First-principles data

r2SCAN meta-GGA gives Fe$_5$Pd$_6$Au (Immm) a volume magnetization μ$_{0M}$ of 1.24 T and a spin polarization at the Fermi level of -54 %. r2SCAN meta-GGA predicts that Sc$_4$Co$_3$Pt (R-3m) has a volume magnetization μ$_{0M}$ of 0.12 T and a spin polarization at the Fermi level of 47 %. r2SCAN+U gives FeScIrO$_6$ (P-31c) a volume magnetization μ$_{0M}$ of 0.24 T. r2SCAN meta-GGA predicts that Rh$_3$PdPt$_3$ (R-3) has a volume magnetization μ$_{0M}$ of 0.48 T and a spin polarization at the Fermi level of 20 %. r2SCAN meta-GGA gives Ni$_2$Pt$_5$Zn (Pbam) a volume magnetization μ$_{0M}$ of 0.29 T and a spin polarization at the Fermi level of -30 %. r2SCAN meta-GGA gives Na$_3$Cr$_3$SnSe$_8$ (R-3m) a volume magnetization μ$_{0M}$ of 0.31 T. r2SCAN+U predicts that Ce$_3$Pu$_2$O$_9$ (I-4m2) has a volume magnetization μ$_{0M}$ of 0.57 T and a spin polarization at the Fermi level of 100 %. r2SCAN+U gives Tl$_2$NiRh$_3$F$_{12}$ (R-3m) a volume magnetization μ$_{0M}$ of 0.041 T and a spin polarization at the Fermi level of -100 %.